Calculated properties

| crystal | symmetry | system | functional | remark | top zone-centre optical mode [cm⁻¹] |
|---|---|---|---|---|---|
| rhombohedral Sb₄AlN₅ | R3m | on the lattice of In4AlN5 | PET-OMAD-S (machine-learned potential) | without LO-TO splitting | 636 |
| MgIr3 | Imm2 | at 12 GPa | r2SCAN | without LO-TO splitting | 368 |